First-principles data

formula  space group  case  theory  surface energy [J/m2]
(100) orthorhombic scandium tantalate surface  Cmmm, No. 65  10.0 Å film  PBEsol  2.23
Al3P2As  Imm2  (100) surface, 7.8 Å film  SevenNet-0 (machine-learned potential)  0.74